Simulation summary

With r2SCAN meta-GGA, we obtain for Ge on the Ga site (next to 3 As and 1 Sb) in trigonal In2GaSbAs2 (#156) (1 in 6) (remark: doubtful) a substitution energy E_sub of 1.21 eV.